Computed values

Si0.5Ge0.5(100)-(2×1), with one Cl on each dimer atom versus amorphous SiO2 with 4.1 OH per nm², initial uptake of SiHCl3 with no inhibitor, partial pressure of the precursor: 10 Pa by transition-state theory on ωB97M-V//r2SCAN+rVV10 (no better than guessing on published processes) (remark: r2SCAN+rVV10 missed its lab check on sticking probabilities; first steps on ideal surfaces, not a film's selectivity; one patch of a glass that a learned potential made; the limits are for a further step that takes 1 s or no time; the slab has a lower form; this approach missed its lab check on selectivity; uptake on Cl-terminated SiGe may be too low) -> lower limit of [log10 R_uptake(Cl-terminated SiGe) − log10 R_uptake(SiO2)] at 400 °C -18.8, lower limit of [log10 R_uptake(Cl-terminated SiGe) − log10 R_uptake(SiO2)] at 500 °C -17.9, lower limit of [log10 R_uptake(Cl-terminated SiGe) − log10 R_uptake(SiO2)] at 600 °C -17.2, upper limit of log10(uptake rate on Cl-terminated SiGe / uptake rate on SiO2) at 400 °C -9.5, upper limit of log10(uptake rate on Cl-terminated SiGe / uptake rate on SiO2) at 500 °C -8.1, upper limit of log10(uptake rate on Cl-terminated SiGe / uptake rate on SiO2) at 600 °C -7.0